DFT results

1. NaLi3C2O6 (C2/m, monoclinic): DFT (PBE) (remark: doubtful) hole mass (harmonic mean over directions) 2.737 m_e
2. PbZrSn2O8 (Cmm2, orthorhombic): DFT (PBEsol) hole mass (harmonic mean over directions) 1.651 m_e, energy of mixing from PbSn3O8 and PbZr3O8 in the Cmmm structure 10.59 meV/atom
3. BiSi2NbO8 (I-4m2, tetragonal): DFT (PBE) hole mass (harmonic mean over directions) 0.557 m_e
4. Mg3SiGe2N3P3 (P31m, trigonal): AM05 hole mass (harmonic mean over directions) 0.360 m_e
5. YGaO3 (R3c): r2SCAN meta-GGA hole mass (harmonic mean over directions) 2.721 m_e
6. Hf2SSe3 (Pm, monoclinic), two-dimensional crystal, 1 layer: r²SCAN+D3(BJ) hole mass (harmonic mean over directions) 0.207 m_e
7. Bi2Sb4Se6Te3 (C2/m): r²SCAN+D3(BJ) hole mass (harmonic mean over directions) 0.312 m_e
8. Hf2Ti2N4BrCl3 (Pm): DFT-LDA (remark: doubtful) hole mass (harmonic mean over directions) 0.431 m_e